1. α-cristobalite SiO2(101) with 4.9 single silanols per nm², band of the C-O stretch of O bonded to C and Hf (mixed with the rock of CH3 bonded to C; the higher in wavenumber of 2 such; one mode per cell) at the reacting site after the step O-H* + Hf(OiPr)4 → O-Hf(OiPr)3* + iPrOH, 1.6 nm² cell: r2SCAN+rVV10 (remark: the product may have lower forms) mean bond distance of the stretching bonds 1.420 Å, bond-projected interatomic force constant in Cartesian coordinates 16.9 eV/Å², fraction of the band's vibrational character from the assigned motion 43 %
2. ferroelectric orthorhombic hafnium oxide, titanium replacing hafnium (Ti_Hf), charge +1, spin 1/2, about C1 symmetry, nucleus: Ti with 7 O at 1.89 to 2.26 Å, part of the defect, 2.14 Å from the atom with the most spin: r2SCAN on HSE06 geometries (remark: a lower, rearranged state exists; the electron may be partly the host's own) atomic spin population (Voronoi partitioning) -0.034 electrons